{"formula": "InP(110) surface without adsorbates", "case": "reaction Ga(C2H5)3(g) → Ga(C2H5)2* + C2H5* (dissociative adsorption; Ga(C2H5)2 goes to the P atom and C2H5 to the In atom) at two top atoms that face each other across a trough (bare In and bare P), 1.47 nm² slab cell", "xc": "r2SCAN+rVV10", "Ga-P distance at the transition state (a bond that the reaction forms) [Å]": 2.45, "C-In distance at the transition state (a bond that the reaction forms) [Å]": 2.40, "Ga-C distance at the transition state (a bond that the reaction breaks) [Å]": 2.22, "lower bound on the transition state's imaginary frequency [cm-1]": 239}